amorphous In-Ga-O with In:Ga = 1:2, Ga atom (with a share of the trapped electrons; neighbours O at 1.87, 1.99, 2.02 and 2.02 Å; nearest metal In at 2.96 Å; 1.79 Å from the defect) at an O vacancy (charge 0; the missing O was bonded to 3 In and 1 Ga; nearest metals Ga at 1.8 Å, In at 2.0 Å, In at 2.0 Å, In at 2.8 Å and In at 3.6 Å) / LAK ΔSCF on r²SCAN geometries (remark: not checked against measurements; a learned potential made the glass) / core-level Ga 2p binding-energy shift (relative to its element's mean in the defect-free film): -0.06 eV
amorphous Ga-Zn oxide (Ga:Zn = 5:1), Ga atom (neighbours O at 1.82, 1.86, 1.90 and 1.94 Å; nearest metal Ga at 2.94 Å; 2.2 Å from the defect) at an O vacancy (charge +2; the missing O was bonded to 3 Ga; nearest metals Ga at 2.2 Å, Ga at 2.3 Å, Ga at 2.4 Å, Ga at 2.9 Å and Ga at 3.3 Å) / r²SCAN ΔSCF (remark: not checked against measurements; a learned potential made the glass; without the cell's charged background, about 0.2 eV higher per unit of positive charge) / core-level Ga 2p binding-energy shift (relative to its element's mean in the defect-free film): 0.52 eV
amorphous In-Ga-O with In:Ga = 1:5, Ga atom (with a share of the trapped electrons; neighbours O at 1.79, 1.91 and 2.03 Å; nearest metal Ga at 2.43 Å; 1.8 Å from the defect) at an O vacancy (charge 0; the missing O was bonded to 1 In and 2 Ga; nearest metals Ga at 1.3 Å, Ga at 1.8 Å, In at 2.4 Å, Ga at 3.3 Å and Ga at 3.6 Å) / r²SCAN ΔSCF (remark: not checked against measurements; a learned potential made the glass) / core-level Ga 2p binding-energy shift (relative to its element's mean in the defect-free film): -1.08 eV
β-gallium(III) oxide in C2/m, Li in an interstitial position neighboring a N-on-O substitution (Li_i–N_O), charge 0, on the O site with 4 Ga at 1.87 to 2.07 Å, atom: Ga with 5 O at 1.89 to 2.20 Å, 1 N at 1.91 Å and 1 Li at 2.30 Å, 1.9 Å from the defect / HSE06 ΔSCF on r²SCAN geometries (remark: such values missed their lab check, which had only other elements) / core-level Ga 2p binding-energy shift (relative to the same site in the perfect crystal): -0.17 eV / core-level Ga 2p binding-energy shift (relative to the mean over Ga's sites in the perfect crystal): -0.21 eV
amorphous Ga-Zn-O with Ga:Zn = 1:2, Ga atom (with a share of the trapped electrons; neighbours O at 1.90, 1.96 and 1.97 Å; nearest metal Zn at 2.38 Å; 2.71 Å from the defect) at an O vacancy holding one H (charge -1; as H on metal; the missing O was bonded to 1 Ga and 2 Zn; nearest metals Zn at 1.3 Å, Zn at 2.0 Å, Ga at 2.7 Å, Ga at 3.2 Å and Ga at 3.4 Å) / r²SCAN ΔSCF (remark: not checked against measurements; a learned potential made the glass; metals trap two of the electrons, and in HSE06 such forms are almost never as stable as charge +1; without the cell's charged background, about 0.2 eV higher per unit of positive charge) / core-level Ga 2p binding-energy shift (relative to its element's mean in the defect-free film): -0.54 eV
amorphous In-Ga-O with In:Ga = 2:1, Ga atom (neighbours O at 1.94, 1.95, 1.98, 1.98 and 1.99 Å; H at 1.83 Å; nearest metal In at 2.86 Å; 1.83 Å from the defect) at an O vacancy holding one H (charge +1; as H on metal; the missing O was bonded to 2 In and 1 Ga; nearest metals In at 1.9 Å, Ga at 2.0 Å, In at 2.5 Å, In at 3.4 Å and In at 3.4 Å) / HSE06 ΔSCF on r²SCAN geometries (remark: not checked against measurements; a learned potential made the glass; without the cell's charged background, about 0.2 eV higher per unit of positive charge) / core-level Ga 2p binding-energy shift (relative to its element's mean in the defect-free film): -0.31 eV
pseudomorphic Al0.25Ga0.75N on GaN(0001), Ga atom (bonded to 4 N at 1.91 to 1.95 Å; 3.8 Å from the defect's centre; 1.0 Å into the GaN from the interface at the Ga face (0001) of GaN) at interstitial H (charge -1; 2.3 Å into the Al0.25Ga0.75N from the interface at the Ga face (0001) of GaN) in a stack / r²SCAN ΔSCF on HSE06 geometries (remark: atoms' shifts narrowly missed their lab check; one small model of the interface; the alloy is an ordered stand-in) / core-level Ga 2p binding-energy shift (relative to the same atom without the defect): -0.43 eV
amorphous InGaZn4O7 capped with amorphous HfO2, Ga atom (bonded to 3 O at 1.81 to 2.21 Å and 1 N at 1.83 Å; bonded to the added N; 0.2 Å into the amorphous InGaZn4O7 from the interface) at an O vacancy with 2 N in place of 2 O beside it (charge +6; 1.3 Å into the amorphous InGaZn4O7 from the interface) in a stack / HSE06 ΔSCF (remark: atoms' shifts narrowly missed their lab check; one small model of the interface; includes a wider rearrangement of the stack; an unsure alignment; atoms move off their sites; the defect has rebonded away from its first site) / core-level Ga 2p binding-energy shift (relative to the mean line inside the amorphous InGaZn4O7 without the defect): 0.69 eV